formula; symmetry; system; functional; remark; theoretical highest occupied to lowest unoccupied eigenvalue gap [eV]
ordered Si0.5Ge0.3125Sn0.1875; No. 156; -; HISS; -; 0.190
Ge13Si; No. 146; neutral Ge vacancy (site 5 of 5), cell size N_atoms = 42; GAM; -; 0.000
NiAsO2; P1; neutral O vacancy (site 1 of 4), 32-atom cell; DFT (r2SCAN); not the ground state; 0.157
beta-cristobalite silica; No. 122; Ir substituting for Si, 1 out of 16; GW (G0W0@r²SCAN); -; 4.431